ZrSSe on PtSe2 with the S plane at the interface (S-Zr-Se upward), midway between AbC AcB and AbC BaC stacking, sites lettered from the bottom, anions in capitals, strained to a common lattice / optB86b-vdW (remark: not checked against measurements; sensitive to the choice of valence shells) / energy relative to AbC AcB stacking: 5.46 meV per unit cell / interlayer spacing between the facing atomic planes: 3.102 Å
WSSe bilayer halfway between AbA BcB and AbA CaC stacking, lower layer S-W-Se and upper layer Se-W-S from the bottom, under a vertical pressure of 1 GPa, sites lettered from the bottom, anions in capitals / HSE06-D3(BJ) on r²SCAN+rVV10 geometries (remark: not checked against measurements; sensitive to the layer spacing, which this method didn't relax) / energy (enthalpy) relative to AbA BcB stacking: 31.95 meV per unit cell
hydroxylated monoclinic ZrO2(-111), with 4.5 bridging OH per nm², N atom (bonded to H, N and C; donating an H bond to O) of intact adsorbed benzotriazole, coverage 0.75 per nm² / HSE06 ΔSCF on r²SCAN+rVV10 geometries (remark: not checked against measurements; at best metastable, as a reacted form is lower; a bond of the surface opens) / core-level N 1s binding-energy shift (relative to N bonded to H, C and N in gaseous benzotriazole): -1.50 eV
fourth intermediate in the aqueous cleavage of the Si-N bond of Si(NH2)2F-NHSiH3 (a cluster model of silicon nitride) by HF2⁻ with NH4⁺, 3 further explicit waters, etchant at 1 mol/L, its parts already together, associative path; at this point: adduct / ωB97M-V/SMD//B3LYP-D4 / Si-N Wiberg bond order (bond to the leaving group): 0.62 / intrinsic atomic orbital charge on the leaving N: -1.18 e / Si-O Wiberg bond order (new bond): 0.58
GaN(0001), with OH on three in four of the top Ga atoms and H2O on the rest, after adsorbing 1.9 HCl per nm², removal of one surface atom as NH3(g), 1.05 nm² cell / r²SCAN+rVV10 (remark: not checked against measurements; a rebuilt layer, which a real surface needn't reach; an upper bound; the polar slab has an unscreened field; the starting surface has a lower form) / removal energy (at the easiest site found, with any ligands taken from the surface): 1.07 eV
Al(CH3CH(CH2)CH3)2(dmap) adsorbed on Al-terminated NiAl(100), dmap: 1-dimethylamino-2-propoxide / rev-vdW-DF2 / C-O bond length within the adsorbate: 1.45 Å / longest C-N bond length within the adsorbate: 1.51 Å
hydroxylated α-Al2O3(0001) surface with 15.3 bridging OH groups per nm², band of the antisymmetric C-H stretch of CH3 bonded to Si (the lower in wavenumber of 2 such; 2 modes per cell) at the reacting site after the step O-H* + O-SiMe2(NMe2)* → (O)2SiMe2* + HNMe2 (earlier: SiMe2(NMe2)2 binds at O-H and loses NMe2 as HNMe2), 1.4 nm² cell / DFT (PBEsol) (remark: not checked against measurements; the product may have lower forms; rough, from few k-points) / infrared intensity (per cell, summed over both in-plane directions): 30 km/mol
gas-phase dissociative ionization e⁻ + Sc(NHMe)3 → Sc(NHMe)2 + NHMe⁺ (rearranged) + 2 e⁻ / CCSD(T)//ωB97X-D3(BJ) (remark: not checked against measurements) / thermochemical threshold energy at 0 K: 10.05 eV
interstitial Mn in amorphous HfO2, charge +1, Fermi level at mid-gap, mean over cells' lowest sites / HSE06 on r²SCAN geometries (remark: not checked against measurements; a learned potential made the glass; an electronic state is unsure; the glass settled further in some cells; charge or spin leaves the guest in some cells) / solution energy (against a free Mn atom): -2.58 eV
amorphous ternary oxide containing indium and gallium in a mole ratio of 1 to 2, O atom (bonded to 1 In and 2 Ga; 3.53 Å from the defect) at interstitial H (charge -1; as H on metal; nearest metals Ga at 1.7 Å, Ga at 1.9 Å, In at 3.3 Å, Ga at 3.4 Å and Ga at 3.4 Å) / DFT (r2SCAN) (remark: such values missed their lab check; a learned potential made the glass; usually not the lowest form at this charge) / quadrupole coupling C_Q of ¹⁷O: 4.94 MHz / field-gradient asymmetry η: 0.64
reconstructed clean monoclinic HfO2(001) in which each replaced O then gave way to 2 F, at 0.9 per nm², recoil ejection of Hf from the surface, kick along the outward normal to the Hf atom, which has 5 Hf-O and 1 Hf-F bonds to the surface and lies 1.20 Å below the highest atom, 1.06 nm² cell at 0 K, one trajectory after a recoil of 18.36 eV, the departing fragment being the kicked atoms with any ligands that hung on them, less any that have broken away / r²SCAN molecular dynamics / force pulling the departing fragment back (at 115.26 fs): 3.93 eV/Å / force pulling the departing fragment back (at 145.26 fs): 0.98 eV/Å / force pulling the departing fragment back (at 180.13 fs): 1.51 eV/Å / force pulling the departing fragment back (at 219.9 fs): 1.12 eV/Å
bare Pd(111) surface, Cl atom (bonded to Hf) of intact adsorbed HfCl4, coverage 0.95 per nm² / r²SCAN ΔSCF on r²SCAN+rVV10 geometries (remark: not checked against measurements; a charge-transfer final state, so the main line may lie higher) / core-level Cl 2p3/2 binding-energy shift (relative to Cl bonded to Hf in gaseous HfCl4, after adding the adsorbate-free surface's work function): -3.11 eV / final-state (screening) part of the Cl 2p3/2 shift (relative to Cl bonded to Hf in gaseous HfCl4, after adding the adsorbate-free surface's work function): -2.06 eV
Ni2Al3 (P-3m1), vacancy-mediated migration of Pt, on Ni's site, paired with a vacancy of Ni / DFT (r2SCAN) (remark: not checked against measurements; activation energies built on it missed their lab check) / migration barrier (within the (001) plane): 2.86 eV / upper bound on the migration barrier (in all three dimensions): 3.03 eV / top of the highest hop in which the guest moves (above the lowest guest-vacancy pair): 2.86 eV
GaSb:Cd (F-43m, [Cd] = 1.1×10²¹ cm⁻³, 6.25% of the Ga sublattice), periodic array of neutral dopants, at the undoped r2SCAN+rVV10 lattice, no spin-orbit coupling / LAK on r²SCAN geometries (remark: the same calculation in HSE06 missed its lab check) / rise of the absorption edge: 0.629 eV / optical effective mass of the holes: 0.362 m_e / unscreened plasma energy: 2.05 eV
W (Im-3m), solute element Si at the (110)-oriented free surface, unreconstructed, with the step along [1-11], on the vicinal (5 4 -1) surface with terraces 11.6 Å wide, one Si per 8.2 Å of step / r²SCAN+rVV10 on rescaled PBEsol geometries (remark: this method missed its lab check) / binding energy to the step (from its best terrace site to its best step site, positive if it gathers at steps): 0.48 eV / change in the step energy per length (on moving the Si from the terrace to the step): -59 meV/Å / log10 of the ratio of its best step site's occupancy to its best terrace site's (dilute Boltzmann estimate at 25 °C): 8.2 / log10 of the ratio of its best step site's occupancy to its best terrace site's (dilute Boltzmann estimate at 200 °C): 5.2 / log10 of the ratio of its best step site's occupancy to its best terrace site's (dilute Boltzmann estimate at 400 °C): 3.6
atomic H adsorbed on Ru(0001) precovered with 1.3 cod per nm², 1.59 nm² cell, cod: 1,5-cyclooctadiene / rev-vdW-DF2 / shortest bond from adsorbate H to surface Ru: 1.90 Å
bare β-Si3N4(0001), surface Si atom (bonded to 3 N, and to N of the adsorbate; 0.4 Å below the adsorbate-free surface's top heavy atom) beside intact adsorbed NF3, coverage 0.67 per nm² / r²SCAN ΔSCF on r²SCAN+rVV10 geometries (remark: its lab check passed, but had no case like this; the surface is metastable, as it has a lower form; at best metastable, as a reacted form is lower) / core-level Si 2p3/2 binding energy (from the vacuum level of the adsorbate-free surface, calibrated to one measured line): 107.41 eV / core-level Si 2p3/2 binding-energy shift (relative to the substrate's own line): 0.60 eV / initial-state part of the Si 2p3/2 shift (relative to the substrate's own line): 0.60 eV / final-state (screening) part of the Si 2p3/2 shift (relative to the substrate's own line): 0.00 eV
amorphous Al2SiO5, reaction Si-O + H2 → Si-H + H-O of one molecule with one Si-O bond, at one 1.62 Å bond picked as typical, with the attacked Si bonded to 5 O, and the leaving O to 1 Si and 2 Al at angles of 93° and 132° to the bond / r²SCAN on r²SCAN+rVV10 geometries (remark: not checked against measurements; a learned potential made the glass; the search is unsure in glasses with a metal) / energy of the molecule beside the bond before it reacts (relative to the free gas and the empty glass): 0.31 eV
SH/H-terminated Ge(100)-(2×1) (one of each per dimer, all SH on the same side of the dimer row), F atom (in F5W; bonded to W; F-W 1.89 Å) of the adsorbed product of the step S-H* + WF6 → S-WF5* + HF, coverage 0.78 per nm² / PBEsol ΔSCF on r²SCAN+rVV10 geometries (remark: not checked against measurements; the product may have lower forms; less sure, as electrons probably drifted into a level that the hole pulls down) / core-level F 1s binding-energy shift (relative to F bonded to W in gaseous WF6): -3.93 eV
a-InGaZnO (In:Ga:Zn = 1:2:1), Ga atom (bonded to 4 O; 3.11 Å from the defect) (the lower in coupling of 2 such) at interstitial H (charge -1; as H on metal; nearest metals In at 1.7 Å, Ga at 2.5 Å, Ga at 3.1 Å, Ga at 3.1 Å and In at 3.2 Å) / DFT (r2SCAN) (remark: such values missed their lab check; a learned potential made the glass; usually not the lowest form at this charge) / quadrupole coupling C_Q of ⁷¹Ga: 14.1 MHz / field-gradient asymmetry η: 0.57
intermediate 1 for Si-N scission in Si(OH)3-NH2 (Si3N4 cluster model) by aqueous HF2⁻, 1 further explicit water, etchant at 1 mol/L, associative path; at this point: adduct / B3LYP-D4/C-PCM / Si-N distance (bond to the leaving group): 1.741 Å / Si-F distance (new bond): 1.741 Å / angle between the new bond and the bond to the leaving group: 91 degrees
the reaction ScCp2Cl* → Sc(cyclo[CCHCHCHCH])CpCl* + H* on Al/Sc-terminated Al3Sc(111) precovered with 10.3 H per nm², 2.03 nm² cell / r²SCAN+rVV10//rev-vdW-DF2 (remark: the same calculation in rev-vdW-DF2 missed its lab check on clean surfaces' barriers; any barrier to entering the layer is left out) / energy of the transition state relative to the gas-phase reactant: 0.13 eV
single Cl atom on a pristine freestanding 1H-MoS2 monolayer, at the transition state for passing through / HSE06-D3(BJ) on r²SCAN+rVV10 geometries (remark: bonds of the sheet break open; new bonds form within the sheet) / net spin moment: 1 μB / size of the largest atomic moment that opposes the main one (in its PAW sphere): 0.57 μB / size of the largest atomic moment (in its PAW sphere): 0.65 μB / theoretical gap between the filled and empty levels at Γ (in a periodic sheet of 81 atoms): 0.80 eV
SiMe3(NMe2) adsorbed on Si(111), with one OH on each top Si atom, coverage 0.87 per nm², intact / r²SCAN+rVV10 (remark: an idealized termination) / net Bader charge on the adsorbate: 0.09 e / vacuum level shift on adsorption: -0.44 eV
interstitial Ru in amorphous CaMgSi2O6, charge +3, Fermi level at mid-gap, mean over cells' lowest sites / DD-PBE0 on r²SCAN geometries (remark: not checked against measurements; a learned potential made the glass) / solution energy (against a free Ru atom): -2.77 eV
clean MgO(100) surface, surface O atom (bonded to 2 Mg, and to Ti of the adsorbate; 0.7 Å above the adsorbate-free surface's top heavy atom) beside the adsorbed product of the step TiCl4 → TiCl3* + Cl*, coverage 0.71 per nm² / HSE06 ΔSCF on r²SCAN+rVV10 geometries (remark: its lab check passed, but had no case like this; the product may have lower forms) / core-level O 1s binding energy (from the vacuum level of the adsorbate-free surface, calibrated to one measured line): 534.17 eV / core-level O 1s binding-energy shift (relative to the substrate's own line): 0.48 eV
zinc-blende InP, defect pair of an O atom occupying a P lattice site and an interstitial H atom (O_P–H_i), charge +2, Cs symmetry / HSE06 at r²SCAN's lattice (remark: the structure may be metastable in r2SCAN) / bond length O-H (at the defect, 64-site cell, one k-point): 0.968 Å
hydroxylated (101) face of α-cristobalite (SiO2) bearing 4.9 Q³ silanols per nm², etch step (*O)SiF3 + HF(g) + MeOH(g) → *OH + CH3OH(g) + SiF4(g) (HF breaking the last Si-O back bond, with MeOH as the proton's relay; once the site has reacted with 2 HF), 1.63 nm² cell / transition-state theory on r²SCAN+rVV10 (remark: this method missed its lab check on barriers; the products lie above the transition state; the saddle may be that of another motion) / log10 of the rate constant of crossing the barrier in s⁻¹ (from the adsorbed state, 25 °C): 1.7 / log10 of the rate constant of crossing the barrier in s⁻¹ (from the adsorbed state, 250 °C): 5.9 / log10 of the rate constant of crossing the barrier in s⁻¹ (from the adsorbed state, 600 °C): 8.1
cubic diamond (C), substitutional Sc (Sc_C), charge -1 / r²SCAN + T-matrix (remark: not checked against measurements) / lowest resonant phonon-scattering frequency (sharp or broad, from the scattering phase shifts): 4.9 THz
aqueous cleavage of the Hf-O bond of Hf(OH)3-OZr(OH)3 (a cluster model of doped or mixed HfO2) by water, 3 further explicit waters, in pure water, hydrolysis / LC-ωPBE-D3(BJ)/SMD//B3LYP-D4 (remark: this method missed its lab check; the metal has fewer neighbors than in many solids, so may react far more easily than its film; the metal may hold too few waters; ωB97M-V's barriers on metals are below measured ones; forms with a further bridge, which can be much lower, were left out) / Gibbs energy barrier at 25 °C (largest rise from the reactants or any minimum reached first): 53.7 kJ/mol / log10 of the Eyring rate per bond in s⁻¹ (25 °C, in pure water): 3.4
clean TiN(100) surface, surface Ti atom (bonded to 5 N, and to Cl of the adsorbate; level with the adsorbate-free surface's top heavy atom; one of 3 alike) beside intact adsorbed WOCl4, coverage 0.86 per nm² / r²SCAN on r²SCAN+rVV10 geometries / Bader charge of Ti (ground state): 1.85 e / Bader charge of Ti (with the core hole, counting its charge): 1.47 e / range of the initial-state Ti 2p3/2 shifts over the like atoms (highest less lowest): 0.09 eV
ordered Hf0.5Zr0.5O2 (Pc), defect pair of a La atom occupying a Hf lattice site and an O vacancy (La_Hf–V_O), polar orthorhombic phase, Hf and Zr in alternate (001) planes, charge 0, spin 1/2, on the O site with 2 Hf and 1 Zr at a mean 2.11 Å, about C1 symmetry, nucleus: O with 2 Hf at 2.08 to 2.33 Å and 2 Zr at 2.17 to 2.23 Å, 2.23 Å from the atom with the most spin / hybrid DFT (HSE06) / principal ¹⁷O hyperfine value (smallest in size): -9.23 MHz / principal ¹⁷O hyperfine value (middle in size): -9.44 MHz / principal ¹⁷O hyperfine value (largest in size): -23.9 MHz / core-polarization part of the isotropic ¹⁷O hyperfine coupling: 3.09 MHz